harmonic transition-state theory on r²SCAN+rVV10//rev-vdW-DF2 run on elementary step *SiH4 → *SiH3 + *H on Si-terminated C54-TiSi2(111) in the presence of 10.3 preadsorbed CH3 per nm², 1.36 nm² cell (remark: the same calculation in rev-vdW-DF2 missed its lab check on clean surfaces' barriers; the layer has a lower arrangement that the search missed; the surface itself rearranges; may include a further rebuilding of the surface) finished: log10(reaction probability per collision from the gas) at 300 °C, site blocking by the layer ignored = -8.6
HSE run on α-quartz germanium(IV) oxide (P3121), Y-for-Ge substitution, charge 0, spin 1/2, about C1 symmetry, nucleus: O with 1 Ge at 1.70 Å and 1 Y at 2.08 Å, 2.87 Å from the atom with the most spin (remark: a lower, rearranged state exists) finished: PAW-sphere p spin population of the atom = 0.042 electrons
PBEsol on HSE06 geometries run on monoclinic gallium sesquioxide, Fe-for-Ga substitution complexed with a Mg-for-Ga substitution, charge -1, spin 5/2, on the Ga site with 6 O at a mean 2.00 Å and the Ga site with 6 O at a mean 2.00 Å, about C1 symmetry, nucleus: Fe with 6 O at 1.89 to 2.17 Å, part of the defect and with the most spin (remark: transition-metal guests' couplings missed their lab check; the orbital term is left out, and may be large) finished: ⁵⁷Fe Fermi contact coupling = -16.5 MHz, axial component T of the ⁵⁷Fe hyperfine tensor (A∥ = a_iso + 2T) = 0.14 MHz
LC-ωPBE-D3(BJ)/SMD//B3LYP-D4 run on the aqueous cleavage of the Sn-N bond of Sn(OH)3-NHSn(OH)3 (a cluster model of the oxidised surface of a nitride of Sn) by acid hydrolysis with H3O⁺, 3 further explicit waters, etchant at 1 mol/L, hydrolysis (remark: this method missed its lab check; includes the metal's uptake of water; the metal may hold too few waters; forms with a further bridge, which can be much lower, were left out) finished: relative Gibbs energy of the pre-reactive complex (25 °C, separated reactants as zero) = -104.3 kJ mol⁻¹, Gibbs free energy of the product complex relative to the separated reactants at 25 °C = -130.4 kJ mol⁻¹
RPBE//rev-vdW-DF2 run on H2 adsorbate on Ru(0001) predosed with 1.9 cod per square nanometre, 1.59 nm² cell, cod: 1,5-cyclooctadiene (remark: the same calculation in rev-vdW-DF2 missed its lab check on clean surfaces; an adsorbed state may be short-lived; only a state on top of the layer, and a chemisorbed one may have been missed) finished: adsorbate binding energy (negative = attractive) = 0.01 eV
PBEsol on HSE06 geometries run on (0001) GaN capped with Al2SiO5, Ga dangling bond (backed by three N) with added Cl (charge 0; 0.1 Å into the GaN from the interface at the Ga face (0001) of GaN; nearest its centre are Cl at 1.1 Å, Ga at 1.1 Å and N at 2.2 Å) in a stack (remark: atoms' shifts narrowly missed their lab check; one small model of the interface; includes a wider rearrangement of the stack) finished: defect-induced initial-state ΔEB(Ga 2p) for one atom at a distance of 3.1 Å from the defect center = 0.35 eV, defect-induced initial-state ΔEB(O 1s) for one atom at a distance of 3.2 Å from the defect center = 0.24 eV, defect-induced O 1s BE shift without final-state effects (one atom 3.3 Å from the defect center, lower signed value of the 2 site types there) = -0.48 eV, defect-induced O 1s XPS binding energy shift in the initial-state approximation for the one atom of the higher-valued of 2 types located 3.3 Å from the center of the defect = -0.12 eV, defect-induced initial-state ΔEB(Al 2p) for one atom at a distance of 3.5 Å from the defect center = 1.27 eV, defect-induced initial-state ΔEB(Ga 2p) for one atom at a distance of 3.5 Å from the defect center = 0.43 eV
binary-encounter-Bethe (BEB) theory on Hartree-Fock orbitals with an ωB97M-V threshold run on gaseous GaHMe2, name: hydridodimethylgallium (remark: this method missed its lab check) finished: peak electron-impact TICS = 9.51 Å²
PBEsol on rescaled r²SCAN geometries run on AuAl2 (gold dialuminide) (Fm-3m), substrate-free layer, 3.12 nm thick, parallel to the (111) plane, 27 atomic layers, both faces Al-terminated and cut 0.87 Å above the next Au layer, 300 K, current along [10-1] (remark: not checked against measurements) finished: G_ball/W = 24.8 G₀/nm, conductance per unit cross-section in the ballistic limit = 0.616 ×10¹⁵ S/m², specific ballistic conductance (G/A) divided by its bulk value = 0.858, electrical conductivity normalized to the bulk value for the same constant relaxation time = 0.637
GGA-PBEsol run on hydroxylated (-111) surface of monoclinic HfO2 with 2.3 terminal OH/nm² and 2.3 bridging OH/nm², band of the bend of OH bonded to two Hf (the 2nd highest in wavenumber of 5 such; one mode per cell) at the reacting site before the step O-H* + RuCp2 → O-Ru(C5H5)* + CpH, 1.3 nm² cell (remark: such values missed their lab check in r2SCAN+rVV10) finished: harmonic frequency = 1035 1/cm
rev-vdW-DF2 run on elementary step Ir(acac)3(ads) → Ir(CH3C(O)CC(CH3)O)(acac)2(ads) + H(ads) on H-precovered Ir(211) (5.5 H/nm²), 1.82 nm² cell, acac: acetylacetonate (remark: this method missed its lab check on clean surfaces' barriers; any barrier to entering the layer is left out) finished: TS energy vs. gas-phase reactant = -0.97 eV
HISS run on diamond cubic elemental silicon (Fd-3m), Sn on a lattice site complexed with Zn on a lattice site, net spin 1 μB at charge -1 and 0 μB at charge -2 (remark: such values missed their lab check) finished: vertical photoluminescence energy for electron capture at charge -1 = 0.13 eV, vertical electron photoionization energy of the defect in charge state -2 = 0.45 eV, Eem for hole capture at q = -2 (vertical, if radiative) = 0.96 eV, Franck-Condon photoionization energy for hole release from charge -1 = 1.29 eV
r²SCAN+rVV10 run on adsorbed Zn cluster of size n = 6 on Cu(100), unreacted with the surface (remark: this method missed its lab check; a larger cell may hold a lower, longer shape) finished: ΔE(upright or heaped − flat-lying) = 0.66 eV
RPBE on r²SCAN+rVV10 geometries run on short-circuited Pt(111)/wurtzite Al0.67Sc0.33N(0001)/Pt(111) capacitor, 8 cation planes thick, ordered alloy with zigzag chains of the rarer cation, fcc Pt strained to fit the film, abrupt single-domain model, with W in place of the metal of the electrode's first plane at its top interface, polarized toward the top interface (remark: not checked against measurements; an electrode reconstructed) finished: shift of the electron Schottky barrier at the upper interface relative to the unmodified interface = -0.61 eV
HISS run on interstitial H near the HfO2–GaAs(001) interface (Ga-terminated GaAs), 2.5 Å into the GaAs from interface 2, the lower cation-terminated (001) face of GaAs against HfO2, bonded to 1 As at charge +1, bonded to 1 Ga at charge -1 (remark: one site in one model; the same calculation in HSE06 missed its lab check) finished: (+1/-1) charge transition level above the VBM of GaAs = 0.95 eV
GGA-PBEsol run on vacancy-compensated Ca-doped Hf0.5Zr0.5O2 (monoclinic, P21/c) with 6.25% Ca on cation sites and 3.12% vacancies on O sites, clamped to the polar phase's (001) plane at +2% biaxial strain, in its own lowest orientation, one quasi-random Hf15Zr15Ca2O62 cell (remark: not checked against measurements) finished: relative energy with respect to the ferroelectric Pca2_1 film = -69.2 meV per formula unit
r²SCAN run on substitutional P on the Ir site in amorphous Ir45Ta55, mean over sites (remark: this method missed its lab check; a learned potential made the glass; only 1 site gave a value; sites were chosen for an easy hop of the host's atom) finished: vacancy-mechanism activation energy referenced to Ir self-diffusion, ΔEm − Eb with Eb positive for attraction = -1.51 eV
PBEsol at r²SCAN's lattice run on cubic boron monoarsenide (F-43m), As monovacancy complexed with an interstitial H atom, charge +1, C3v symmetry, local vibrational mode: the highest of 3 found about its light atoms, mainly a stretch of B-H finished: harmonic frequency calculated in the 64-atom host supercell with one k-point = 2344 1/cm
PBEsol ΔSCF on r²SCAN geometries run on cuprite (red copper oxide), Na-for-Cu substitution complexed with an interstitial H atom, charge +1, atom: Na with 4 O at 2.16 to 2.33 Å, 1 H at 2.21 Å and 2 Cu at 2.59 to 2.76 Å, part of the defect (remark: such values missed their lab check, which had only other elements) finished: ΔEB(Na 1s) relative to Na_Cu (q = 0) = 0.69 eV
HSE run on low-density amorphous InGaZnO4 (4.75 g/cm³), O vacancy holding one H (charge 0; as H on metal; the missing O was bonded to 3 In; nearest metals In at 2.3 Å, In at 2.3 Å, In at 3.0 Å, Zn at 3.2 Å and Ga at 3.2 Å) (remark: not checked against measurements; a learned potential made the glass; a separate and much higher structure than the next lower charge's) finished: energy measured from the midpoint of the two neighbouring charge states' energies (never thermodynamically stable if positive) = 1.01 eV
PBEsol on r²SCAN geometries run on substitutional Ga on the W site in amorphous W64B20N16, mean over sites (remark: not checked against measurements; a learned potential made the glass; only 2 sites gave a value; sites were chosen for an easy hop of the host's atom) finished: dopant–vacancy pair binding energy, adjacent W vacancy, positive if attractive = 0.30 eV, vacancy-mediated migration barrier into an adjacent W vacancy = 0.18 eV, vacancy-mechanism activation energy referenced to W self-diffusion, ΔEm − Eb with Eb positive for attraction = -0.85 eV
ωB97X-D3(BJ) run on the gas-phase protolysis Sb(N(CH3)2)3 + CH3OH → Sb(N(CH3)2)2(CH3O) + HN(CH3)2 finished: Δ‡S at 298 K and 1 bar (singlet PES, referenced to separated reactants) = -167.2 J/(mol K), ZPE correction to the singlet barrier height measured from the isolated reactants = -4.0 kJ mol⁻¹
r²SCAN ΔSCF on r²SCAN+rVV10 geometries run on bare Mo(110) surface, C atom (bonded to 2 H and 2 C) of intact adsorbed (2,4-dimethylpentadienyl)(ethylcyclopentadienyl)ruthenium, coverage 0.89 per nm² (remark: not checked against measurements; partly dissociated, with a bond stretched by over 18%) finished: core-level C 1s binding-energy shift (relative to C bonded to 2 H and 2 C in gaseous Ru(EtCp)(dmpd), after adding the adsorbate-free surface's work function) = -0.67 eV, final-state (screening) part of the C 1s shift (relative to C bonded to 2 H and 2 C in gaseous Ru(EtCp)(dmpd), after adding the adsorbate-free surface's work function) = -2.09 eV
r²SCAN with HSE06 band edges run on orthorhombic lead(II) zirconate, interstitial Co atom, in the growth that favours it most, with chemical potentials relative to the elements of 0 eV for Co (remark: a lower state may be missing; not converged with the cell's size; not checked against measurements) finished: charge-state -2 formation energy (EF at the VB maximum) = 9.53 eV
harmonic transition-state theory on rev-vdW-DF2 run on the reaction SiH2I2* → SiHI2* + H* on Si-terminated Mo3Si(110) precovered with 3.0 CO per nm², 1.35 nm² cell (remark: this method missed its lab check on clean surfaces' barriers) finished: common logarithm of the rate constant of the back reaction in s⁻¹ per site, at 300 °C and unit coverages = 9.5, log10(reaction probability per collision from the gas) at 300 °C, site blocking by the layer ignored = 0.0